{"formula": "AlF3 in the amorphous phase", "case": "ligand transfer F* + AlH(CH3)2 → H* + AlF(CH3)2, which hands H to a top Al atom (originally bonded to 5 F), 1.39 nm² cell", "xc": "rev-vdW-DF2//r²SCAN+rVV10", "remark": "not checked against measurements; one site of one small amorphous model", "adsorption energy before reaction (negative if bound) [eV]": -1.74, "reaction energy (from the separated reactants to the separated products) [eV]": -0.22, "reaction energy (from the separated reactants to the adsorbed products, before desorption) [eV]": -1.33, "desorption energy of the gaseous product [eV]": 1.11}